* Sr-Pd-Bi compound SrPd₂Bi₂ (P-1, #2), neutral native Pd interstitial, 30-atom cell, from the pure elements: r2SCAN+D3(BJ) formation energy 0.0 eV
* Mg-Y-Sn compound MgYSn₂ (I-42m, #121), neutral Y antisite on the Mg site, 32-atom cell, from the pure elements: PET-OMAD-S (machine-learned potential) formation energy -0.8 eV